DFT results

When substitutional niobium on an palladium site in a-Pd80Si20 (sample mean, one value per site) is calculated with RPBE on r2SCAN geometries (remark: not checked against measurements; a learned potential made the glass; other atoms move most in some hops; some hops end in hardly any well; sites were chosen for an easy hop of the host's atom), the barrier to hop into a neighbouring Pd vacancy is 0.35 eV.